First-principles data

Ba2Cu4Zn5 (C2/m), (001) surface, 6.2 Å film; PBEsol (remark: doubtful); density of states N(E) averaged over approximately EF ± 0.2 eV 0.594 states/eV per atom
Sn3SiGe4 (Amm2), neutral Sn vacancy (next to 2 Ge, 1 Si and 1 Sn), 32-atom cell; r2SCAN (remark: doubtful: a label or description may not fit the structure that was computed); density of states N(E) averaged over approximately EF ± 0.4 eV 0.205 states/eV per atom